Simulation summary

With transition-state theory on r²SCAN+rVV10, we obtain for the reaction [C4H10O3Si]H* + HfCl4 → [C4H10O3Si]HfCl3* + HCl at a full inhibitor layer of butyltrihydroxysilane (bound by Si(nBu)(OH)3 + OH* → SiC4H11O3* + H2O; 4.2 per nm²), less one molecule per cell, on amorphous HfO2 surface bearing 6.7 OH groups per nm² (10 Pa gas pressure, 1.19 nm² cell) (remark: not checked against measurements; an unconfirmed saddle; one patch of a glass that a learned potential made; the reference layer relaxed to a lower form; with estimated vibrations) a log10 of the net rate per site in s⁻¹, ignoring competing reactions (150 °C) of -2.5, a log10 of the net rate per site in s⁻¹, ignoring competing reactions (250 °C) of 0.6 and a log10 of the net rate per site in s⁻¹, ignoring competing reactions (350 °C) of 2.2.